Calculated properties

At the PBEsol+D3 level, Ag substituting for Cd in H2CdO2 (Cm) (1 in 6) shows a net spin magnetic moment per cell of 1 μ_B and a largest on-site spin moment of 0.444 μ_B.
At the r2SCAN+D3(BJ)-ATM level, a cadmium substitutional on scandium in yttrium scandate (YScO3) (#62) (1/8 substitution) shows a net spin magnetic moment per cell of 1 μ_B and a largest on-site spin moment of 0.165 μ_B.
At the r2SCAN+rVV10 level, a chlorine substitutional on tellurium in stannite Cu2HgSiTe4 (#121) (1/16 substitution) shows a net spin magnetic moment per cell of 1 μ_B and a largest on-site spin moment of 0.283 μ_B.
According to DFT (PBEsol), a neutral gallium vacancy (site 2 of 6) in Ga8N7P (#8) (simulation box of 32 atoms) (remark: doubtful) has a net spin magnetic moment per cell of 0.125 μ_B and a largest on-site spin moment of 0.022 μ_B.
At the DFT-LDA level, an yttrium substitutional on zirconium in ZrRuI6 (#157) (1/6 substitution) shows a net spin magnetic moment per cell of 1 μ_B and a largest on-site spin moment of 0.207 μ_B.
At the r2SCAN meta-GGA level, a neutral P vacancy in Li2BaCaP2 (P-3m1) (54-atom cell) (remark: doubtful) shows a net spin magnetic moment per cell of 0.162 μ_B and a largest on-site spin moment of 0.008 μ_B.
At the r2SCAN+D3(BJ) level, a neutral chlorine vacancy in SbTeCl (#156) (simulation box of 27 atoms) (remark: doubtful) shows a net spin magnetic moment per cell of 0.500 μ_B and a largest on-site spin moment of 0.069 μ_B.
At the M05-2X level, a selenium substitutional on nitrogen in β-CuCNS (#186) (1/8 substitution) shows a net spin magnetic moment per cell of 1 μ_B and a largest on-site spin moment of 0.359 μ_B.
According to HSE06 hybrid DFT, a hafnium substitutional on vanadium (site 1 of 2) in V2NbMoTe8 (#25) (1/4 substitution) has a net spin magnetic moment per cell of 5.72 μ_B and a largest on-site spin moment of 1.778 μ_B.
At the r2SCAN+D3(BJ)-ATM level, an arsenic substitutional on selenium in a sheet of HgTeSe2 (1/24 substitution) shows a net spin magnetic moment per cell of 1 μ_B and a largest on-site spin moment of 0.099 μ_B.
According to DFT (PBEsol), a bismuth substitutional on tin in Rb2Sn2O3 (#166) (25% Bi-doped) (remark: doubtful) has a net spin magnetic moment per cell of 0.264 μ_B and a largest on-site spin moment of 0.042 μ_B.
According to rVV10, a palladium substitutional on antimony (site 2 of 2) in trigonal GST-147 (1/16 substitution) (remark: doubtful: the moment doesn't fit the electron count, so bands are partly filled on this k-mesh) has a net spin magnetic moment per cell of 0.561 μ_B and a largest on-site spin moment of 0.160 μ_B.
At the r2SCAN meta-GGA level, a hydrogen substitutional on oxygen (site 3 of 4) in strontium orthogermanate (Sr2GeO4) (#14) (1/16 substitution) shows a net spin magnetic moment per cell of 1 μ_B and a largest on-site spin moment of 0.152 μ_B.
At the HSE06 hybrid DFT level, a rhodium substitutional on ruthenium in FeSi-type ruthenium monosilicide (#198) (1/16 substitution) (remark: doubtful) shows a net spin magnetic moment per cell of 1 μ_B.
According to TM, a molybdenum substitutional on aluminum in rhombohedral LAO (#167) (1/8 substitution) has a net spin magnetic moment per cell of 3 μ_B and a largest on-site spin moment of 2.184 μ_B.
At the DFT-LDA level, a neutral chlorine vacancy (site 1 of 2) in Rb2PdCl3I (#38) (simulation box of 28 atoms) shows a net spin magnetic moment per cell of 1 μ_B and a largest on-site spin moment of 0.560 μ_B.
According to WC, a neutral Br vacancy in Li2ClBr (P-4m2) (32-atom cell) has a net spin magnetic moment per cell of 1 μ_B and a largest on-site spin moment of 0.022 μ_B.
According to r2SCAN+rVV10, a neutral bromine vacancy (next to 4 Na) in Rb2Na3Br5 (#12) (simulation box of 30 atoms) has a net spin magnetic moment per cell of 1 μ_B and a largest on-site spin moment of 0.054 μ_B.
According to r2SCAN+rVV10, a neutral O interstitial in wolframite-type FeVO4 (P2/c) (24-atom cell) (remark: not the ground state) has a net spin magnetic moment per cell of 20 μ_B and a largest on-site spin moment of 3.909 μ_B.
According to DFT-LDA, a neutral Ga vacancy (site 1 of 2) in Ga2AlN3 (C2221) (48-atom cell) has a net spin magnetic moment per cell of 3 μ_B and a largest on-site spin moment of 0.666 μ_B.
At the DD-r2SCANH level, a vanadium substitutional on magnesium in NiAs-type magnesium telluride (1/36 substitution) shows a net spin magnetic moment per cell of 3 μ_B and a largest on-site spin moment of 2.652 μ_B.
According to r2SCAN meta-GGA, a hydrogen substitutional on oxygen in zircon (ZrSiO4) (1/24 substitution) has a net spin magnetic moment per cell of 1 μ_B and a largest on-site spin moment of 0.219 μ_B.
At the DFT (PBEsol) level, Mg8PSe7 (Imma) (middle pair) shows a net spin magnetic moment per cell of 2 μ_B, a largest on-site spin moment of 0.439 μ_B and a pair interaction energy (negative = attractive) of -0.043 eV.
At the r2SCAN meta-GGA level, a lead substitutional on silver in Co2NiAg (#139) (1/9 substitution) (remark: doubtful) shows a net spin magnetic moment per cell of 39.43 μ_B.
According to r2SCAN meta-GGA, an antimony substitutional on tungsten in wolframite-type magnesium tungstate (1/4 substitution) has a net spin magnetic moment per cell of 1 μ_B and a largest on-site spin moment of 0.297 μ_B.
According to DFT-LDA, an antimony substitutional on selenium in Be2SeTe (#115) (1/16 substitution) (remark: doubtful) has a net spin magnetic moment per cell of 0.262 μ_B and a largest on-site spin moment of 0.046 μ_B.
At the DFT (PBEsol) level, a sulfur substitutional on iodine in Na4BrI3 (#221) (1/12 substitution) shows a net spin magnetic moment per cell of 1 μ_B and a largest on-site spin moment of 0.603 μ_B.
At the mTASK level, a silicon substitutional on bismuth in K2AuBi (#63) (1/8 substitution) shows a net spin magnetic moment per cell of 1 μ_B and a largest on-site spin moment of 0.201 μ_B.
According to DFT (PBEsol), a neutral oxygen vacancy (next to 1 Mn and 2 Ti) in TiMnO4 (#14) (simulation box of 36 atoms) (remark: doubtful: the moment doesn't fit the electron count, so bands are partly filled on this k-mesh) has a net spin magnetic moment per cell of 0.676 μ_B and a largest on-site spin moment of 2.895 μ_B.
At the r2SCAN meta-GGA level, Ga substituting for Pd in PdSnSe3 (C2/m) (1 in 6) shows a net spin magnetic moment per cell of 0.990 μ_B and a largest on-site spin moment of 0.199 μ_B.
At the r2SCAN+D3(BJ) level, S substituting for N in C3N (Cmmm) (12.5% S) shows a net spin magnetic moment per cell of 0.990 μ_B and a largest on-site spin moment of 0.397 μ_B.
According to DD-RSH-CAM, Ge substituting for S in SnS2 (I41/amd) (1 in 16) (remark: doubtful) has a net spin magnetic moment per cell of 0.000 μ_B.